First-principles data

Task: estimate the r2SCAN on HSE06 geometries result for a complex of a Si vacancy and a Ti-on-Hf substitution in hafnium orthosilicate (HfSiO₄) in I4₁/amd (charge -3, spin 1/2, about Cs symmetry, nucleus: O with 2 Hf at 1.92 to 1.97 Å, 2.6 Å from the atom with the most spin).
Answer: oxygen-17 quadrupole coupling constant (QCC) 1.99 MHz and net spin within the atom's Voronoi cell 0.024 electrons

Q: What does DFT-LDA give for a single GaSe-type AlS layer on a single PtS₂ layer in antiparallel orientation and AbC BaaB registry (anion positions in capital letters, lowest plane first, strained to remove the lattice mismatch) (remark: not checked against measurements)?
A: The valence band maximum with respect to the top-surface vacuum level is -6.002 eV and the E_CBM w.r.t. the vacuum above the top surface is -4.551 eV.

Task: estimate the r2SCAN on HSE06 geometries result for Sc on Zr's site next to Ta on Zr's site in monoclinic ZrO2 in P21/c (charge -1, spin 1/2, about C1 symmetry, nucleus: Ta with 7 O at 2.02 to 2.24 Å, part of the defect and with the most spin).
Answer: net spin within the atom's Voronoi cell 0.587 electrons

Task: estimate the r2SCAN ΔSCF result for an O atom (neighbours In at 2.12 Å (which has 6 O), In at 2.14 Å (3 O), In at 2.15 Å (6 O); 2.67 Å from the defect) at an O vacancy holding two H (charge 0; as two H on metals; the missing O was bonded to 3 In; nearest metals In at 2.2 Å, In at 2.3 Å, In at 2.4 Å, In at 3.2 Å and In at 3.2 Å) in amorphous In₂O₃ (remark: not checked against measurements; a learned potential made the glass).
Answer: ΔBE(O 1s) relative to the O mean in the defect-free film -0.23 eV

Q: What does rev-vdW-DF2 give for the surface reaction (CH₃)₂NNH₂(ads) → CH₃N(CH₂)NH₂(ads) + H(ads) on Ir(111) precovered with 1.9 ethylcyclopentadienyl groups per nm² (in-plane cell area 1.61 nm²)?
A: The C–H distance in the transition state, breaking bond is 1.50 Å, the absolute value of the transition-state imaginary frequency, frozen slab is 830 cm⁻¹, the net Bader charge of the adsorbate at the transition state is 0.22 e and the ZPE correction to E_a,fwd is -0.14 eV.

Q: What does DFT-LDA give for the tetragonal (P42/nmc) phase of ZrO₂ doped with Tb on 12.5% of cation sites, with 3.12% of the O sites vacant for charge compensation (zero stress, one Zr₂₈Tb₄O₆₂ special quasirandom structure (SQS)) (remark: the same calculation in r2SCAN+rVV10 missed its lab check)?
A: The mean static relative permittivity at constant strain is 33.4, the ε_min^S (static, smallest principal value) is 27.1, the middle principal static relative permittivity at fixed strain is 35.3 and the largest principal static dielectric constant at fixed strain is 38.0.

Q: What does r²SCAN give for the V_C–N complex in Ta₂AlC in P6₃/mmc (N coordinated by 6 Ta)?
A: The ħω_min of the three N normal modes (frozen host) is 65 meV, the N LVM energy (middle of 3 modes, fixed host) is 67 meV and the vibrational quantum hν of N in a rigid host (stiffest of three modes) is 67 meV.

Task: estimate the harmonic transition-state theory on rev-vdW-DF2 result for Al(C₂H₅)₃* + Ti(CH₃)Cl₃* -> Al(C₂H₅)₃Cl* + Ti(CH₃)Cl₂* on Al-terminated Al₃Ti (110) (remark: this method missed its lab check on barriers; the path's real top is probably higher; only an estimate, as no saddle converged; a reactant or product has no intact minimum).
Answer: common logarithm of the rate constant of the back reaction in s⁻¹ per site, at 300 °C and unit coverages 6.4

Q: What does HSE06-D3(BJ)//r2SCAN+rVV10 give for the etch step (*Si)(*SiH)SiCl2 + HCl(g) → (*Si)SiCl3 + *SiH2 (HCl breaking the Si-Si chain bond; once the site has reacted with 1 HCl) on Si(110) with a single hydrogen atom chemisorbed on each first-layer silicon atom (simulation cell of 1.25 nm²) (remark: not checked against measurements)?
A: The reactant adsorption energy (negative if bound) is -0.26 eV.

Q: What does HSE give for an O vacancy with added 2 F near the interface of amorphous SiO2 on β-Ga2O3(-201) (1.0 Å into the β-Ga2O3 from interface 1) (remark: one site in one model; not checked against measurements)?
A: The binding energy of 2 F relative to free atoms (positive = bound), in charge state 0 before and after is 9.39 eV, the binding energy (positive if bound) relative to 2 free F atoms (Fermi level at the VBM of β-Ga2O3) is 4.48 eV, the binding energy (positive if bound) relative to 2 free F atoms (Fermi level at mid-gap of β-Ga2O3) is 8.68 eV and the binding energy (positive if bound) relative to 2 free F atoms (Fermi level at the CBM of β-Ga2O3) is 9.39 eV.

Q: What does B2GP-PLYP-D3(BJ)//ωB97X-D3(BJ) give for gaseous MnCp(C2Me2)(CO)⁺ (doublet, cation of: (2-butyne)(carbonyl)(cyclopentadienyl)manganese) (remark: a ground state's spin is unsure; spin-contaminated)?
A: The electronic energy of the sextet relative to the doublet is 0.25 eV and the electronic energy of the quartet relative to the doublet is 0.26 eV.

Q: What does r²SCAN give for vacancy on the C sublattice at the Si core of the 90° Shockley partial in the basal plane of silicon carbide (SiC) in P6₃mc (4H polytype, Burgers vector 1/3⟨1-100⟩, line along ⟨11-20⟩, glide plane (0001), core structure: glide set, with the single-period reconstruction, one defect per 12.3 Å of line) (remark: not checked against measurements)?
A: The (-1/-2) transition level above the bulk valence band maximum for the defect in bulk material is 2.36 eV.

Task: estimate the r²SCAN result for an O atom (bonded to 2 Ga and 1 Zn; 2.64 Å from the defect) at interstitial H (charge -1; as a hydroxyl; nearest metals Zn at 2.4 Å, Zn at 2.5 Å, Zn at 2.5 Å, Ga at 2.5 Å and Zn at 2.9 Å) in In-Ga-Zn oxide (amorphous, 1:1:2 metal atomic ratio) (remark: not checked against measurements; a learned potential made the glass; it may ionize in a larger cell; metals trap two of the electrons, and in HSE06 such forms are almost never as stable as charge +1; without the cell's charged background, about 0.2 eV higher per unit of positive charge; with the core hole its sign may differ).
Answer: initial-state contribution to the O 1s binding energy shift from the average over O atoms in the defect-free film 0.04 eV and initial-state O 1s core-level binding energy shift relative to the same atom in the defect-free structure 0.00 eV

Q: What does r2SCAN with semicore states give for an O atom (bonded to 3 In and 1 Zn at 2.04 to 2.28 Å) (the higher in coupling of 2 such) in amorphous indium zinc oxide with an atomic In:Zn ratio of 2:1 (non-defective cell, melt-quench realization 7) (remark: such values missed their lab check; a learned potential made the glass)?
A: The ¹⁷O quadrupole coupling C_Q (eQV_zz/h) is 2.60 MHz.

Experiment gives GaAs (F-43m) a defect level below the conduction band of 825 meV (for O, deep acceptor, O on As site (EL-0)).
Task: estimate the HISS result for O on As's site in zinc-blende GaAs in F-43m (net spin 1 μB at charge 0 and 0 μB at charge -1) (remark: one charge is never the lowest (negative U); this method missed its lab check).
Answer: (-1/0) CTL above the VBM 1.15 eV and (-1/0) CTL below the CBM 0.57 eV

Task: estimate the r²SCAN result for a complex of a N vacancy and a Be-on-Ga substitution in wurtzite gallium(III) nitride (in the q = +2 charge state) (remark: such values missed their lab check).
Answer: N 1s binding-energy shift from the defect-free crystal in the initial-state approximation (average of 3 atoms 2.2 Å from the defect center) 0.38 eV, N 1s binding-energy shift from the defect-free crystal in the initial-state approximation (average of 3 atoms 3.4 Å from the defect center) 1.06 eV and N 1s binding-energy shift from the defect-free crystal in the initial-state approximation (average of 2 atoms 4.2 Å from the defect center) 1.10 eV

Task: estimate the HSE06 on r2SCAN geometries result for a Ga atom (bonded to 4 O; 3.55 Å from the defect) at interstitial H (charge -1; as H on metal; nearest metals Ga at 1.6 Å, Ga at 2.0 Å, Ga at 3.1 Å, Ga at 3.6 Å and Ga at 3.6 Å) in amorphous Ga₂O₃ (remark: such values missed their lab check; a learned potential made the glass; usually not the lowest form at this charge; the sign means little, as η is near 1).
Answer: ⁷¹Ga quadrupole coupling constant (C_Q) -23.5 MHz

Q: What does r2SCAN on HSE06 geometries give for a complex of a Zr-on-La substitution and a N-on-O substitution in hexagonal lanthana in P3̄m1 (charge +1, spin 1/2, on the O site with 6 La at a mean 2.73 Å, about C1 symmetry, nucleus: La with 6 O at 2.36 to 2.76 Å and 1 N at 2.81 Å, 2.81 Å from the atom with the most spin) (remark: this charge is never the stable one)?
A: The net spin within the atom's Voronoi cell is 0.014 electrons.

Task: estimate the r²SCAN result for an In vacancy near the pseudomorphic In₀.₅Ga₀.₅As/InP(001) interface (8.1 Å into the In0.5Ga0.5As from interface 1, at a site bonded to 4 As, Fermi level at the VBM of In0.5Ga0.5As, against tetragonal In) (remark: one site in one model; not checked against measurements).
Answer: E_form(q = -1) 3.54 eV, E_form(q = -2) 3.73 eV and E_form(q = -3) 4.13 eV

Q: What does HSE give for Ag on Si's site in α-quartz SiO2 in P3221 (charge +1, spin 1, about C1 symmetry, nucleus: O with 1 Si at 1.63 Å and 1 Ag at 1.89 Å, 2.88 Å from the atom with the most spin) (remark: a lower, rearranged state exists; may be spin-contaminated)?
A: The p-orbital spin population in the atom's PAW sphere is -0.216 electrons.

Q: What does PBEsol on HSE06 geometries give for a complex of a Ca-on-Al substitution and a C-on-Al substitution in sapphire (aluminum oxide) (charge -1, spin 1/2, about C1 symmetry, nucleus: C with 3 O at 1.34 to 1.43 Å, part of the defect and with the most spin)?
A: The isotropic ¹³C hyperfine coupling constant is 641 MHz, the dipolar part of the ¹³C hyperfine interaction, (A∥ − A_iso)/2 is 68.7 MHz and the net spin within the atom's Voronoi cell is 0.653 electrons.

Task: estimate the r²SCAN result for Y,V-codoped polar orthorhombic HfO₂ (Pca2₁) with 6.25% Y and 6.25% V on the cation sites (zero stress, one Hf₂₈Y₂V₂O₆₄ special quasirandom structure (SQS)).
Answer: mean static relative permittivity at constant strain 28.8, static relative permittivity ε_r along the long axis a at constant strain 24.1, ε_22(0), electronic plus ionic, at fixed strain 30.1 and static dielectric constant along the polar c axis at fixed strain 32.2

Task: estimate the r2SCAN + Landauer transport result for Co in place of Ti at the (131) twin boundary in C54-phase TiSi₂ (1.37 solute atoms per nm², axes named a < b < c) (remark: this method missed its lab check on pure metals' clean boundaries; may not be converged).
Answer: increase in resistance-area product over the clean boundary 0.050 fΩ m², resistance–area product (RA) 2.00 fΩ m², electron reflection coefficient R (mean) 55.5 % and Landauer G/A 0.2779 ×10¹⁵ S/m²

Q: What does r2SCAN+rVV10 give for AlEt3 adsorbed on hydroxylated monoclinic HfO2(001), with 7.6 bridging OH per nm² (coverage 0.95 per nm², intact) (remark: not checked against measurements; counts from the monomer, though the vapour can be largely dimers)?
A: The ΔE_ads (negative means binding) is -1.99 eV.